Calculated properties

Compound	Symmetry	Case	Method	Remark	Result
GdAgGe	P-62m	+0.8% biaxial strain in the (0001) plane	DFT-PBEsol	-	D(E) averaged from about 0.2 eV below to about 0.2 eV above EF 0.157 states/eV per atom; near-EF spin polarization -2.69 %; largest atomic spin magnetic moment 6.808 μB; energy relative to the unstrained structure 1.042 meV/atom; average of the two in-plane principal stresses (tension taken as positive) 1.069 GPa
CsBaSb4	Pm	-1% biaxial strain in the (100) plane	PBE+D3	-	D(E) averaged from about 0.2 eV below to about 0.2 eV above EF 0.286 states/eV per atom
hexagonal InMg5	P-62m, no. 189	-	LDA (VWN)	doubtful	D(E) averaged from about 0.2 eV below to about 0.2 eV above EF 0.442 states/eV per atom
tetragonal ScSrB4C4	P4/m, no. 83	-2% uniaxial strain along [110]	PBE+SOC	-	D(E) averaged from about 0.2 eV below to about 0.2 eV above EF 0.115 states/eV per atom
orthorhombic NiCeSi2	Cmcm, no. 63	-2% biaxial strain in the (001) plane	DFT-PBE	-	D(E) averaged from about 0.2 eV below to about 0.2 eV above EF 1.087 states/eV per atom; energy relative to the unstrained structure 10.79 meV/atom; average of the two in-plane principal stresses (tension taken as positive) -5.282 GPa
CaZrPd6B	P4mm	-	LAK	doubtful	D(E) averaged from about 0.2 eV below to about 0.2 eV above EF 0.268 states/eV per atom
orthorhombic AlBNSb	Pmm2, no. 25	at 3 GPa	r2SCAN+D4	-	D(E) averaged from about 0.2 eV below to about 0.2 eV above EF 0.211 states/eV per atom
rhombohedral CuAuO2	R-3m, no. 166	-	DFT-PBEsol	-	D(E) averaged from about 0.2 eV below to about 0.2 eV above EF 0.464 states/eV per atom; average Fermi velocity 3.416 10⁵ m/s
C15 TaV2	Fd-3m	-	DFT-PBE	doubtful: the average over energy may be far from the value at the Fermi level itself, and can even change the other way	D(E) averaged from about 0.2 eV below to about 0.2 eV above EF 1.365 states/eV per atom
hcp Y	-	-	DFT-PBE	-	D(E) averaged from about 0.2 eV below to about 0.2 eV above EF 1.963 states/eV per atom; average Fermi velocity 2.821 10⁵ m/s
tetragonal SnHgSTe	P4/mmm, no. 123	at 4 GPa	DFT (LDA)	-	D(E) averaged from about 0.2 eV below to about 0.2 eV above EF 0.254 states/eV per atom; average Fermi velocity 7.898 10⁵ m/s
TiHfSe2Te2	Pm	-	WC	doubtful	D(E) averaged from about 0.2 eV below to about 0.2 eV above EF 0.319 states/eV per atom